Ru4CoAu4 (I4/mmm) | PBEsol+DMFT | largest local d moment surviving at long times in the paramagnet: 1.634 μB | maximum instantaneous local moment of a d shell: 1.886 μB | m*/m_band: 2.268
FeIr7 (I4/mmm) | PBEsol+DMFT | largest local d moment surviving at long times in the paramagnet: 1.505 μB | maximum instantaneous local moment of a d shell: 2.265 μB
B2 RhGa (Pm-3m), (110) surface, 6.4 Å film | PBEsol+DMFT | largest local d moment surviving at long times in the paramagnet: 0.058 μB | maximum instantaneous local moment of a d shell: 1.176 μB | m*/m_band: 1.087
NbMoNi14 (P4/mmm), Zn substituting for Ni (site 2 of 5), 1 in 28 | PBEsol+DMFT | largest local d moment surviving at long times in the paramagnet: 0.507 μB | maximum instantaneous local moment of a d shell: 1.781 μB
NiBF5 (C2/c) | PBEsol+DMFT (remark: not the ground state) | largest local d moment surviving at long times in the paramagnet: 1.932 μB | maximum instantaneous local moment of a d shell: 1.949 μB
Pd5AgP (P4/mmm), platinum substituting for silver, 1 out of 4 | PBEsol+DMFT | largest local d moment surviving at long times in the paramagnet: 0.032 μB | maximum instantaneous local moment of a d shell: 0.733 μB
Hf5MnRh4 (P4/mmm) | PBEsol+DMFT | largest local d moment surviving at long times in the paramagnet: 0.116 μB | maximum instantaneous local moment of a d shell: 1.754 μB | m*/m_band: 1.087
IrCo3Te8 (C2/m), sheet, 1 layer | PBEsol+DMFT | largest local d moment surviving at long times in the paramagnet: 0.109 μB | maximum instantaneous local moment of a d shell: 1.325 μB
Ni7In3(1 0 0) surface (C2/m), 6.5 Å thick | PBEsol+DMFT | largest local d moment surviving at long times in the paramagnet: 0.385 μB | maximum instantaneous local moment of a d shell: 1.003 μB | m*/m_band: 2.100
gamma′-TiCo3, niobium substituting for titanium, 1 out of 8 | PBEsol+DMFT | largest local d moment surviving at long times in the paramagnet: 0.373 μB | maximum instantaneous local moment of a d shell: 1.738 μB
NbVFe2 (P4/mmm) | PBEsol+DMFT | largest local d moment surviving at long times in the paramagnet: 0.317 μB | maximum instantaneous local moment of a d shell: 1.815 μB | m*/m_band: 1.437
BaSrMnO4 (I4mm), lanthanum substituting for strontium, 1 out of 4 | PBEsol+DMFT | largest local d moment surviving at long times in the paramagnet: 3.434 μB | maximum instantaneous local moment of a d shell: 3.605 μB
Cr2FeAl (F-43m), (110) surface, 6.0 Å film | PBEsol+DMFT | largest local d moment surviving at long times in the paramagnet: 3.225 μB | maximum instantaneous local moment of a d shell: 3.551 μB
Co2V2O7 (cobalt pyrovanadate) (C2/m), (0 1 0)-oriented surface, 8.5 Å thick | PBEsol+DMFT | largest local d moment surviving at long times in the paramagnet: 2.876 μB | maximum instantaneous local moment of a d shell: 2.905 μB
TiS2 (titanium disulfide) (P4_2/mnm) | PBEsol+DMFT | largest local d moment surviving at long times in the paramagnet: 0.030 μB | maximum instantaneous local moment of a d shell: 1.462 μB
IrRh2Ni5 (I4/mmm) | PBEsol+DMFT | largest local d moment surviving at long times in the paramagnet: 0.370 μB | maximum instantaneous local moment of a d shell: 1.249 μB | m*/m_band: 1.724